DFT results

a Si dangling bond (backed by two N and one O) with Sb in place of the Si near the interface of Si4O5N2 on Si(001), 1.9 Å into the amorphous Si4O5N2 from interface 1
functional: HSE06 hybrid DFT
remark: one site in one model; not checked against measurements
passivation reaction energy (negative if exothermic) exchanging atoms with rhombohedral Sb and Si (Fermi level at mid-gap of Si): 1.74 eV